Computed values

the reaction Al(acac)I2* → Al(acac)I* + I* on Al/Sc-terminated Al3Sc(111), acac: acetylacetonate by RPBE//rev-vdW-DF2 → energy barrier for the surface reaction from the adsorbed initial state 0.15 eV, E_a,app (from the gas-phase reactant) 0.09 eV
low-density amorphous structure of InGaZnO4 at 4.75 grams per cubic centimetre, O atom (bonded to 2 In and 1 Ga; 2.76 Å from the defect) at an O vacancy holding one H (charge -1; as H on metal; the missing O was bonded to 1 In, 1 Ga and 1 Zn; nearest metals In at 2.0 Å, Zn at 2.0 Å, Ga at 2.0 Å, Ga at 3.0 Å and Zn at 3.7 Å) by HSE06 on r²SCAN geometries (remark: such values missed their lab check; a learned potential made the glass; it may ionize in a larger cell; metals trap two of the electrons, and in HSE06 such forms are almost never as stable as charge +1) → ¹⁷O NMR quadrupolar coupling parameter C_Q 4.88 MHz
a Si dangling bond (backed by two O and one Si) near the interface of SiO2 on Si0.75Ge0.25(110) strained to Si, 1.4 Å into the amorphous SiO2 from interface 1, total charge 0, reaction: Si• + H2O → Si-OH + H by r2SCAN meta-GGA (remark: one path at one site in one model; the released atom ends up bonded, not free; an end point may not be fully relaxed; more than one step, with one saddle converged; the path dips below its start; not checked against measurements) → forward energy barrier 0.40 eV
bare Ir(111), C atom (in C9H15Pt; bonded to 3 H and Pt; C-Pt 2.05 Å) of the adsorbed product of the step Pt(MeCp)Me3 → C9H15Pt* + H* (Pt(MeCp)Me3 dissociates at a C-H bond of the ring's methyl), coverage 0.98 per nm² by r²SCAN ΔSCF on r²SCAN+rVV10 geometries (remark: its lab check passed, but had no case like this; the product may have lower forms; a charge-transfer final state, so the main line may lie higher) → Fermi-referenced C 1s XPS binding energy calibrated to a single measured peak 284.10 eV